Computed values

According to r2SCAN meta-GGA, Mg2 O4 Pb1 in P4_122, No. 91 has a volumetric mass density of 6.20 g cm⁻³, an energy relative to competing phases of 25 meV atom⁻¹ and a crystal binding energy relative to isolated atoms of 4.62 eV/atom.
According to r2SCAN meta-GGA, C15 HfCr2 has a volumetric mass density of 10.02 g cm⁻³, an energy relative to competing phases of 81 meV atom⁻¹, a crystal binding energy relative to isolated atoms of 4.38 eV/atom and an electronic density of states at the Fermi level N(E_F) of 0.42 per eV per atom. When HfCr2 (C14, P63/mmc) is measured, the density is 10.2 g/cm³.
According to r2SCAN meta-GGA, Mo1 N3 Nb1 Ti1 in R3c, No. 161 has a volumetric mass density of 7.59 g cm⁻³, an energy relative to competing phases of 149 meV atom⁻¹, a crystal binding energy relative to isolated atoms of 6.32 eV/atom and an electronic density of states at the Fermi level N(E_F) of 0.27 per eV per atom.
At the r2SCAN meta-GGA level, La3Y5Al8O24 in Pm shows a volumetric mass density of 5.78 g cm⁻³, an energy relative to competing phases of 24 meV atom⁻¹ and a crystal binding energy relative to isolated atoms of 6.84 eV/atom.